Simulation summary

Within r2SCAN-D4//ωB97X-D3(BJ), the gas-phase dissociative electron attachment e⁻ + GeOBr2 → GeBr2⁻ + O (remark: not checked against measurements) is found to have a thermochemical threshold at 0 K of 1.83 eV.
Within transition-state theory on r2SCAN+rVV10, the reaction Si-C + HF → Si-F + H-C of one molecule with one Si-C bond in a-SiC:H with 42 at.% H (modeled as Si40C44H60) (at one 1.91 Å bond picked for a low product, with the attacked Si bonded to 1 H and 3 C, and the leaving C to 1 H and 3 Si at angles of 101°, 103° and 131° to the bond) (remark: not checked against measurements; the glass is a bond-switching model; no tunnelling or back reaction) is found to have a pre-exponential factor including the ZPE term at 25 °C (log10 of the value in s⁻¹) of 14.5, a log10 of the rate constant in s⁻¹ from the pre-reaction complex at 400 °C of 2.5, a log10 per-bond rate (s⁻¹, equilibrated with 1 bar of gas, 400 °C) of -2.2, a pre-exponential factor including the ZPE term at 400 °C (log10 of the value in s⁻¹) of 13.4, a log10 of the rate constant in s⁻¹ from the pre-reaction complex at 900 °C of 6.8 and a log10 per-bond rate (s⁻¹, equilibrated with 1 bar of gas, 900 °C) of 1.3.
Randomly distributed substitutional H on C sites in CW (P-6m2) (concentration 12% on the carbon sublattice, 5.9 per 100 sites overall) was studied in GGA-PBEsol, where its calculated density equals 15.8 g/cm³ and its volume dilatation referred to a perfect lattice of as many sites (uncertain by no less than 0.5 percentage points) equals -0.3 %.
Within ωB97M-V//PBE0-D3(BJ), the gas-phase reaction Sn(NEt2)4 → SnH(NEt2)3 + EtN=CHMe (remark: not checked against measurements) is found to have a heat of reaction at 298 K (ΔH, negative if exothermic) of 79.0 kJ mol⁻¹, a Gibbs energy change on reaction at 298 K and 1 bar of 17 kJ mol⁻¹, a Gibbs energy change on reaction at 500 K and 1 bar of -25 kJ mol⁻¹ and a Gibbs energy change on reaction at 700 K and 1 bar of -67 kJ mol⁻¹.
Ar trapped at a vacancy of N in TiN (Fm-3m) (Ar next to 6 Ti and 12 N) was studied in PBEsol on rescaled r2SCAN geometries (remark: not checked against measurements; the small cell strains the interstitial, raising its energy), where its E_b of interstitial Ar to the vacancy (no ZPE, E_b > 0 for attraction) equals 6.34 eV and its Ar–vacancy binding energy (relative to interstitial Ar, positive for attraction, with r2SCAN ZPE correction) equals 6.34 eV.
Within r2SCAN+rVV10, an Al atom (bonded to 3 C) of gaseous tris(tert-butyl)aluminium (Al(tBu)3) (in the isolated-molecule limit) is found to have a d_Al-C of 2.00 angstrom.
Within rev-vdW-DF2, Mo(CH2CHCHCH2)(CH2CHCCH2) adsorbed on the Mo (110) facet is found to have a sum of net atomic Bader charges over the adsorbate of -2.26 e, a Δφ on adsorption at 1.12 nm² per adsorbate of -0.87 eV and a highest harmonic wavenumber of the adsorbate of 3030 cm⁻¹.
the gas-phase reaction Mo(NtBu)2(StBu)2 → Mo(NtBu)2(SH)(StBu) + Me2C=CH2 was studied in PBE0-D3(BJ) (remark: not checked against measurements), where its heat of reaction at 298 K (ΔH, negative if exothermic) equals 89.3 kJ mol⁻¹ and its ΔS_rxn at 298 K and 1 bar equals 203 J/(mol K).
Within rev-vdW-DF2, SiH3SiHSiH3 adsorbed on Ru/Si-terminated CsCl-type RuSi(110) precovered with 1.2 dmbd per nm² (1.7 nm² cell, dmbd: 2,3-dimethylbutadiene) (remark: a bond is so stretched that an adsorbate may be little more than its pieces; an adsorbed state may be short-lived) is found to have a d(Si_ads–Ru_surf), shortest of 2.39 angstrom, a shortest bond from adsorbate Si to surface Si of 2.48 angstrom, a d(H_ads–Ru_surf), shortest of 1.64 angstrom, a longest Si-H bond length in the adsorbate of 1.74 angstrom and a Si–Si bond length in the adsorbate of 2.49 angstrom.
Within ωB97M-V//ωB97X-D3(BJ), gaseous MgH (name: magnesium monohydride) is found to have a Mg 3s character of the excess-electron orbital in the relaxed anion of 52 %, a H 1s character of the excess-electron orbital in the relaxed anion of 27 %, an excess-electron MO fraction outside the free atoms' occupied AO shells (optimized anion) of 21 % and an RMS orbital radius of the additional electron in the relaxed negative ion of 2.5 angstrom.
An O atom (bonded to 3 In and 1 Ga at 2.11 to 2.26 Å) in amorphous phase of In-Ga-Zn-O with 3:1:2 cation stoichiometry (quenched structure 2, no defects) was studied in r2SCAN meta-GGA (remark: such values missed their lab check; a learned potential made the glass; the sign means little, as η is near 1), where its NQCC C_Q for ¹⁷O equals -2.48 MHz and its η_Q equals 0.91.
The reaction [C6H6N]* + Ru(cymene)(chd) → [C6H6N]Ru(cymene)* + chd (Ru(cymene)(chd) = (1,3-cyclohexadiene)(p-cymene)ruthenium) at a full inhibitor layer of aniline (bound by aniline → C6H6N* + ½ H2; 1.9 per nm²), less one molecule per cell, on bare (0001) face of ruthenium (1.57 nm² periodic slab model) was studied in r2SCAN+rVV10 (remark: not checked against measurements; the separated products may be too high), where its overall reaction energy, separated reactants to separated products equals -1.00 eV.